Computed values

gaseous AlH(AsH3), name: (arsine)hydridoaluminium / B2GP-PLYP-D3(BJ)//ωB97X-D3(BJ) (remark: not checked against measurements) / anion vertical detachment energy (after anion rearrangement): 1.36 eV
gaseous GaMe3(SMe2), name: (dimethyl sulfide)trimethylgallium / r²SCAN-D4//ωB97X-D3(BJ) (remark: not checked against measurements; not a one-electron transition, so may not be a spectrum's first strong band) / vertical electron detachment energy of the weakly bound anionic fragment complex: 3.00 eV
gaseous InOF, name: fluorooxoindium / ωB97M-V//ωB97X-D3(BJ) (remark: not checked against measurements; spin-contaminated) / VDE of the anion: 3.07 eV
gaseous W(OMe), name: methoxotungsten / CCSD(T)//ωB97X-D3(BJ) (remark: not checked against measurements) / VDE of the anion: 1.19 eV
gaseous GaH3(PMe3), name: trihydrido(trimethylphosphine)gallium / r²SCAN-D4//ωB97X-D3(BJ) (remark: not checked against measurements; the ion is at best metastable) / vertical electron detachment energy of the weakly bound anionic fragment complex: 1.34 eV
gaseous Rh(hfac), name: (hexafluoroacetylacetonato)rhodium / ωB97M-V//ωB97X-D3(BJ) (remark: not checked against measurements; spin-contaminated) / VDE of the anion: 1.84 eV
gaseous Co(CO)(NO)(OH2), name: aqua(carbonyl)(nitrosyl)cobalt / CCSD(T)//ωB97X-D3(BJ) (remark: not checked against measurements; not a one-electron transition, so may not be a spectrum's first strong band) / vertical electron detachment energy of the weakly bound anionic fragment complex: 2.68 eV
gaseous Zr(NEt2)2, name: bis(diethylamido)zirconium / ωB97M-V//ωB97X-D3(BJ) (remark: not checked against measurements) / VDE of the anion: 0.48 eV